First-principles data

Task: estimate the HSE06 hybrid DFT result for BaPbHf2O6 (space group Cm).
Answer: mean distance from Ba to its 6 nearest neighbours 2.730 Å and mean distance from Pb to its 6 nearest neighbours 2.634 Å

Q: What does optB86b-vdW give for fluorite-type PtSn2?
A: The lowest optical phonon at the zone centre (negative if imaginary) is 126.5 cm⁻¹.

Measurements on GeO2 (rutile, P42/mnm) find an optical gap of 5.35 eV (direct-allowed transition).
Q: What does r²SCAN50 give for germania (space group C2/m)?
A: The calculated band gap is 7.98 eV.

Q: What does DFT (PBEsol) give for discandium carbide (space group P63mc)?
A: The energy of formation is -0.49 eV per atom.

Task: estimate the MACE-MPA-0 (machine-learned potential) result for CaBi2HfO6 (space group R3) (under biaxial strain of -3.6% in the (0001) plane).
Answer: energy relative to the unstrained cell 29.00 meV/atom and mean in-plane stress, positive in tension -8.411 GPa

Q: What does vdW-DF3-opt1 give for InBPSb (space group R3m)?
A: The mean electron mass is 0.31 electron masses.

Q: What does r2SCAN meta-GGA give for Be3Zn2Se5 (space group R3m)?
A: The density is 4.729 g/cm³, the mean distance to the nearest neighbour is 2.284 Å, the lattice constant a is 3.793 Å, the lattice constant c is 46.73 Å and the mean distance from the Se site to its 4 nearest neighbours is 2.330 Å.

Task: estimate the r2SCAN meta-GGA result for AgSnSb (space group F-43m).
Answer: lowest optical phonon at the zone centre (negative if imaginary) 45.28 cm⁻¹